DFT results

argutite (germania), (100)-oriented surface, film thickness 11.0 Å by TPSS -> E<sub>vac</sub> − E<sub>CBM</sub> 6.00 eV
In<sub>2</sub>CO (11-20) (space group R3m, no. 160), film thickness 3.7 Å by PBE -> E<sub>vac</sub> − E<sub>CBM</sub> 4.58 eV
BiSb<sub>3</sub>Te<sub>6</sub> (space group Cm, no. 8), atomically thin sheet, 1L by PBE+D3(BJ) -> E<sub>vac</sub> − E<sub>CBM</sub> 4.20 eV
PtSSe (space group P2<sub>1</sub>/m, no. 11), atomically thin sheet, thickness of 3 layers by PBE+rVV10L -> E<sub>vac</sub> − E<sub>CBM</sub> 4.80 eV
MgZn<sub>3</sub>O<sub>4</sub> (11-20) (space group P3m1, no. 156), film thickness 4.9 Å by PBE+D3(BJ) -> E<sub>vac</sub> − E<sub>CBM</sub> 3.36 eV
Ga<sub>4</sub>P<sub>2</sub>AsSb (11-20) (space group R3m, no. 160), film thickness 10.0 Å by PBE -> E<sub>vac</sub> − E<sub>CBM</sub> 4.23 eV
gallium(III) oxide, (100)-oriented film, ~12 Å thick, outermost Ga replaced by Al by HSE06 -> E<sub>vac</sub> − E<sub>CBM</sub> 3.87 eV
PtAsBr (space group P3m1, no. 156), atomically thin sheet, thickness of 2 layers by PBE (remark: doubtful) -> E<sub>vac</sub> − E<sub>CBM</sub> 4.89 eV
rhombohedral bismuth (0001), film thickness 3.9 Å by LDA -> E<sub>vac</sub> − E<sub>CBM</sub> 4.34 eV
La<sub>2</sub>SO<sub>6</sub> (001) (space group C2/c, no. 15), film thickness 12.1 Å by LDA -> E<sub>vac</sub> − E<sub>CBM</sub> 1.09 eV
In<sub>2</sub>AlP<sub>2</sub>As (11-20) (space group P3m1, no. 156), film thickness 4.2 Å by HSE06@PBE -> E<sub>vac</sub> − E<sub>CBM</sub> 3.33 eV
RuCoNiCu (100) (space group I-4m2, no. 119), film thickness 3.6 Å by PBEsol -> E<sub>vac</sub> − E<sub>CBM</sub> 4.80 eV
4H-SnS2 (space group P63mc), sheet, 4 layers by LDA (remark: doubtful) -> E<sub>vac</sub> − E<sub>CBM</sub> 5.61 eV; vs measured: SnS2 (P-3m1): electron affinity 4.2 eV
SnSe2 (space group I-42d), (110) surface, 8.2 Å film by PW91 -> E<sub>vac</sub> − E<sub>CBM</sub> 4.73 eV; vs measured: SnSe2 (P-3m1): electron affinity 5.18 eV (n-type)
In<sub>2</sub>SeS (space group P3m1, no. 156), atomically thin sheet, thickness of 2 layers by PBE+D3(BJ) (remark: doubtful) -> E<sub>vac</sub> − E<sub>CBM</sub> 4.85 eV
matlockite-type PbFBr (100), film thickness 4.1 Å by PBEsol -> E<sub>vac</sub> − E<sub>CBM</sub> 3.44 eV
TaWN2 (space group P3m1), (11-20) surface, 6.1 Å film by PBE -> E<sub>vac</sub> − E<sub>CBM</sub> 3.86 eV
Pb<sub>3</sub>STe<sub>2</sub> (10-10) (space group P-3m1, no. 164), film thickness 11.7 Å by PBEsol -> E<sub>vac</sub> − E<sub>CBM</sub> 4.22 eV
Bi<sub>3</sub>SbSe<sub>6</sub>, atomically thin sheet by PBE+D3(BJ) (remark: doubtful) -> E<sub>vac</sub> − E<sub>CBM</sub> 4.92 eV
WSeTe, neutral Se-on-Te antisite in a sheet, biaxial strain ε<sub>∥</sub> = +1.2%, cell size 36 atoms by LDA (remark: doubtful) -> E<sub>vac</sub> − E<sub>CBM</sub> 4.46 eV
K<sub>2</sub>Ge<sub>2</sub>CS (11-20) (space group P3m1, no. 156), film thickness 7.0 Å by PBE+D3(BJ) -> E<sub>vac</sub> − E<sub>CBM</sub> 1.24 eV
NaInS2 (space group R-3m), (11-20) surface, 7.6 Å film by PBEsol -> E<sub>vac</sub> − E<sub>CBM</sub> 3.41 eV
TiCrBr<sub>2</sub>Cl<sub>4</sub>, atomically thin sheet by PBE -> E<sub>vac</sub> − E<sub>CBM</sub> 4.93 eV
Sc<sub>2</sub>InAlN<sub>4</sub> (010) (space group C2/m, no. 12), film thickness 7.9 Å by LDA -> E<sub>vac</sub> − E<sub>CBM</sub> 3.50 eV